formula; space group; system; theory; surface energy per unit area [J/m²]
Ga3Al2P5; Imm2; (100) surface, 3.9 Å film; HSE06 hybrid DFT; 0.72